non-crystalline Si–Ti–O (30.7 at.% Si, 2.7 at.% Ti and 66.7 at.% O) was studied in DFT (r2SCAN) (remark: a learned potential made the glass), where its static relative permittivity ε_r equals 4.125.
amorphous Al32Si25Ti23Hf20 oxide was studied in DFT (r2SCAN) (remark: a learned potential made the glass), where its static relative permittivity ε_r equals 11.314.
Within DFT (r2SCAN), melt-quenched amorphous GeSe (atomic ratio Ge:Se = 49:51) (remark: a learned potential made the glass) is found to have a static relative permittivity ε_r of 20.322.
Within DFT (r2SCAN), amorphous Ti39Ga31Nb20Al10 oxide (remark: a learned potential made the glass) is found to have a static relative permittivity ε_r of 19.746.